Simulation summary

Task: estimate the DFT (PBEsol) result for BaLaMn2S5 (P4/mmm) (+1.5% biaxial strain in the (001) plane).
Answer: ε⊥ (normal to the (001) plane) -0.780 %